Simulation summary

[HSEsol] Na2SiN2 in Ibam, no. 72: calculated band gap = 3.64 eV
[HSE06] KNa5O3 in R-3m, no. 166: calculated band gap = 2.61 eV
[r²SCAN] Li8SnSi in I4_1/a, no. 88: calculated band gap = 0.00 eV
[HSE06] CoVO4 in Pnc2: calculated band gap = 2.28 eV
[HSE06] Ag2PdBr6 in P-31m: calculated band gap = 1.09 eV
[HSE06] Ca2CrN3 in P-1, no. 2: calculated band gap = 2.05 eV
[DD-r2SCANH with spin-orbit coupling] CsNaAs2O6 in P1: calculated band gap = 7.91 eV
[HSE06] WMoTe4 in Pmn2_1, no. 31: calculated band gap = 0.00 eV
[HSE06] SrHgSiS4 in Ama2, no. 40: calculated band gap = 2.94 eV
[HSE06] RbLiLu2Te4 in R-3m: calculated band gap = 1.92 eV
[HSE06] Cs2AgSbF6 in Fm-3m: calculated band gap = 3.72 eV
[r2SCAN+rVV10] SrLuCuCoO5 in P4mm, no. 99: calculated band gap = 0.52 eV